Calculated properties

At the CAM-B3LYP level, rhombohedral ordered Mg<sub>0.5</sub>Cd<sub>0.5</sub>SnO<sub>3</sub> (R3, rhombohedral) shows a mixing energy relative to CdSnO<sub>3</sub> and MgSnO<sub>3</sub> in the R-3 structure of 11.86 meV per atom.